Calculations on Sc2Se2Te (Immm) (at 1 GPa) with PBEsol+SOC yield a theoretical minimum direct band gap of 0.980 eV. With HISS, we obtain for Ga4AsBi3 (P-43m) an electronic density of states near the Fermi level (within about 0.2 eV) of 0.012 states/eV per atom, a modulus of rigidity (Hill average) of 33.40 GPa, an E_VRH of 82.81 GPa, a second-order elastic constant C11 of 84.77 GPa, a second-order elastic constant C12 of 37.09 GPa and a second-order elastic constant C44 of 41.88 GPa.